ordered In0.4Sc0.6N (space group R3m) | MACE-MPA-0 (machine-learned potential) | volume per atom 15.3 A^3/atom